DFT results

With r2SCAN, we obtain for Li₉NS₃ (Pm3̄m, #221) a high-frequency edge of the phonon DOS of 592 cm-1, an average phonon wavenumber of 330 cm-1, a Debye temperature from the mean lattice vibrational frequency of 634 K, a widest phononic band gap of 0 cm-1, a phonon zero-point energy EZP of 61.5 meV per atom and a constant-volume specific heat (Cv, 298 K) of 1.50 J g⁻¹ K⁻¹.

Calculations on AgBaSb (P6₃/mmc, #194) with r2SCAN+rVV10 and r2SCAN yield a mean optical dielectric constant of 12.52.